TaNb3As2P2 (Cm), S at the P position (next to 6 Nb), x_S = 25%
functional: GGA-PBEsol
N(E) within ~0.4 eV of EF: 0.276 states/eV per atom

Pd, (001) surface plane, 13.7 Å thick film
functional: GGA-PBE
N(E) within ~0.2 eV of EF: 2.172 states/eV per atom

MgSnSSe (R3m), (11-20) surface plane, 5.9 Å thick film
functional: GGA-PBE
ionization energy: 4.83 eV

chalcopyrite MgSiP2 (I-42d)
functional: r²SCAN
formation energy per atom: -0.53 eV per atom

3C-SiC (F-43m), (110) surface plane, H-terminated 10.8 Å slab
functional: PBEsol+D3(BJ)
computed VBM–CBM gap: 1.70 eV
experimental value: bulk SiC (3C, F-43m): band gap = 2.39 eV

MoPBr (R3m), two-dimensional (2D) nanosheet, 4L
functional: PBE+D3(BJ)
N(E) within ~0.2 eV of EF: 0.361 states/eV per atom

ScAlGaN3 (C2/c)
functional: GGA-PBE
volume: 10.0 Å³/atom

W2GeSi3 (Cmmm), Nb at the W position (next to 10 Si), 1 out of 8
functional: GGA-PBEsol
ΔE_sub: -0.54 eV

Ge5SiN8 (F-43m), neutral O at an interstitial site, pure-element reservoirs, 28-atom supercell
functional: r²SCAN
remark: doubtful: it includes the strain energy of another functional's geometry
defect formation energy: 1.13 eV

TiTaNbC3 (P3m1), (11-20) surface plane, 4.6 Å thick film
functional: GGA-PBE
work function Φ: 3.94 eV

FeCoPt6Ni4 (I4/mmm)
functional: MACE-MPA-0 (machine-learned potential)
G_VRH: 85.65 GPa
Hill Young's modulus EH: 226.7 GPa
highest Γ-point phonon frequency of the simulation cell: 231.1 cm⁻¹
mixing enthalpy with respect to P4/mmm CoPt3Ni2 and P4/mmm FePt3Ni2: -5.327 meV atom⁻¹
Poisson's ratio (Voigt–Reuss–Hill average): 0.323
longitudinal sound velocity vl (polycrystalline): 4.600 km/s

zinc-blende GaN (F-43m), (110) surface, 8.0 Å film
functional: PBE0@PBE
computed min. direct gap: 3.340 eV
experimental value: bulk GaN (zincblende, F-43m): band gap = 3.3 eV (low temperature)

FeCoSeTe (Pmm2), two-dimensional (2D) nanosheet, 3L
functional: rev-vdW-DF2
remark: doubtful
energy of cleavage: 0.45 J m⁻²

D019 Ti3Ga (P63/mmc), In at the Ga position, 1 out of 6
functional: r²SCAN
lattice parameter a: 5.724 Å
c: 4.646 Å
average bond length at the dopant site (12 nearest neighbors): 2.894 Å
ΔV_atom/V_atom: 1.935 %

chalcopyrite ZnGeAs2 (I-42d), neutral As-on-Ge antisite, 32-atom cell
functional: r²SCAN
computed largest spacing between adjacent energy levels near the Fermi level: 0.201 eV
computed E_LUMO − E_HOMO: 0.000 eV
experimental value: undoped ZnGeAs2 (chalcopyrite, I-42d): band gap = 1.16 eV

HfZrS2Te2, Cl at the S position (next to 2 Hf and 1 Zr) in a sheet, 1 out of 12
functional: GGA-PBE
remark: doubtful
work function Φ: 4.60 eV